First-principles data

When a neutral missing hafnium atom (v_Hf) (6-fold site) in Hf4SiN3 in No. 194 (calculated in a cell of 48 atoms) is calculated with r2SCAN (remark: doubtful), the mean density of states in a window of roughly ±0.4 eV centred on EF is 0.254 states/eV per atom. When Pb2SSe in No. 31 is calculated with GLLB-SC (remark: doubtful), the effective mass of electrons is 0.19 m_e. We ran HSE03 on the (10-10) surface of MgHfN2 in R-3m (3.7 Å film) and found that its ionization energy is 4.1 eV. We ran PBEsol on a neutral Mg vacancy (site 3 of 4) in Mg4Ni5Sn6 in Cm (45-atom cell, from the pure elements) and found that its defect formation enthalpy ΔHf is 2.1 eV. When the (110) surface plane of Pd2ZrMg in No. 225 (11.4 Å slab) is calculated with HSE06, the mean density of states in a window of roughly ±0.2 eV centred on EF is 0.560 states/eV per atom. When Zn3BeS4 in No. 215 is calculated with OFR2, the effective mass of electrons is 0.23 m_e. When a (001)-oriented film of Ni2CoMo (~8 Å slab cut parallel to {0001} of the hexagonal parent structure, with Ag occupying the outermost Co sites) is calculated with PBEsol, the average distance from each atom to its closest neighbor is 2.454 angstrom, the thickness excluding van der Waals radii is 7.881 angstrom and the substituent–host nearest-neighbor distance in the film is 2.650 angstrom. When Al3GaW3Ge2 in No. 5 is calculated with PBEsol, the formation energy is -0.1 eV/atom.